HSE predicts that the H(i)-Ca(Hf) complex in baddeleyite-type hafnium dioxide (remark: shallow levels aren't counted) has a lowest charge at which the defect is stable of -3 e.
HSE predicts that Y on Zr's site next to interstitial F in monoclinic ZrO2 in P21/c (remark: Y_Zr–F_i can rearrange into a lower defect; shallow levels aren't counted) has a lowest charge at which the defect is stable of -2 e.